At the DFT (LDA) level, CdMg2O5Zn2 [No. 160] shows a theoretical E_g of 0.6 eV.
At the GW (G₀W₀@LDA) level, ordered Al0.5Ga0.5As [No. 156] shows a theoretical minimum direct energy gap of 1.264 eV.